Calculated properties

alpha-cristobalite SiO<sub>2</sub> (101) surface, single silanol coverage 4.9 /nm², reaction O-SiPh(OMe)2* + H2O → O-SiPh(OH)(OMe)* + MeOH (co-reactant's ligand exchange; following O-H* + SiPh(OMe)3 → O-SiPh(OMe)2* + MeOH; the grafted Si is bonded to one O of the surface), 1.63 nm² simulation cell by r2SCAN+rVV10 → q<sub>B</sub>(reacting Si, TS) 3.24 e